According to DFT (r2SCAN), rhombohedral CaUO4 (remark: doubtful) has a directionally averaged hole effective mass (harmonic mean) of 1.752 m0.
According to mBJ, cubic KNa3Nb4O12 (Im-3m) (remark: doubtful) has a directionally averaged hole effective mass (harmonic mean) of 1.833 m0.